crystal & symmetry & method & remark & result \\
\hline
Mn₃TeO₈ & P1, no. 1 & r2SCAN+U & - & stiffness matrix element C11 258 GPa; stiffness matrix element C12 125 GPa; stiffness matrix element C13 140 GPa; stiffness matrix element C22 377 GPa; stiffness matrix element C23 121 GPa; stiffness matrix element C33 280 GPa \\
Cs3RbMo2S8 & P-3m1 & r2SCAN+rVV10 & - & enthalpy of formation -1.11 eV/atom \\
KAlCr₂O₈ & P3̄m1, no. 164 & r2SCAN shifted to the HSE06 gap & - & refractive index in the long-wavelength limit 1.99; high-frequency dielectric constant 3.97; refractive index at 589 nm 2.09; optical birefringence (λ → ∞) 0.021; birefringence Δn at 589 nm 0.014; Abbe value 14 \\
Fe₃Rh₄Sn & P4/mmm, no. 123 & r2SCAN with spin–orbit coupling & - & magneto-crystalline anisotropy energy density K_MCA -1.22 MJ/m³; E_MCA -0.29 meV per magnetic atom; net spin magnetization 0.40 T \\
ScZnGa₂ & P4/mmm, no. 123 & r²SCAN & metallic, and in good metals electrons carry most of the heat & Pugh's ratio B/G 1.35; longitudinal speed of sound 5.33 km/s; shear wave velocity 3.25 km/s; Debye-averaged speed of sound 3.59 km/s; TD 420 K; minimum lattice thermal conductivity κ_min 1.0 W/(m K) \\
NbVPd₄ & C2/m, no. 12 & r²SCAN & - & magnetization M 0.00 Bohr magnetons per atom \\
RhPt₄Cu₇ & P3̄m1, no. 164 & r²SCAN & - & g(EF) 0.47 per eV per atom \\
MnCu₄Zn₃ & R3̄m, no. 166 & r²SCAN & - & volume 12.6 Å³ per atom \\